Compound  Space group  System  Functional  Remark  Result
La3SbO7  #63  evaluated at temperature T = 300 K  DFT-r2SCAN  -  lattice contribution to the thermal conductivity parallel to a 2.3 W/m·K; κ_L,b 2.6 W/m·K; LTC along the c-axis 3.9 W/m·K
γ-AgI  -  electron carriers  HSE06 + spin-orbit coupling  -  thermoelectric power at 900 K and a carrier density of 1e+18 cm⁻³ -441 μV K⁻¹; thermoelectric power at 900 K and a carrier density of 1e+19 cm⁻³ -249 μV K⁻¹; thermoelectric power at 900 K and a carrier density of 1e+20 cm⁻³ -94 μV K⁻¹
PdSn  #62  Pd 3d5/2 XPS peak  DFT-HSE06  -  binding energy below the Fermi energy 334.62 eV
SrLu2O4  #227  -  DFT-r2SCAN  -  averaged LO-phonon energy E_LO 64 meV
BiCrSe3  P21/m  -  r2SCAN+rVV10  -  avg. on-site spring constant k of Bi 120 N/m; avg. on-site spring constant k of Cr 138 N/m; avg. on-site spring constant k of Se 100 N/m
Nd4Cu2O7  #12  evaluated at temperature T = 300 K  DFT-r2SCAN  -  lattice contribution to the thermal conductivity parallel to a 1.8 W/m·K; κ_L,b 4.2 W/m·K; LTC along the c-axis 3.1 W/m·K
Tl2Au4S3  Pmmn  -  DFT-r2SCAN  -  electronic part of the relative permittivity (ε_el) 9.66; ε_ion 9.81; refractive index n 3.11; birefringence 0.269; normal-incidence reflectance below the band gap 0.263; electronic polarizability 39.3 Å³ per formula unit
AgTeO4  P21/c  -  DFT-r2SCAN  without LO-TO splitting  highest-frequency Γ mode without LO–TO splitting 746 cm-1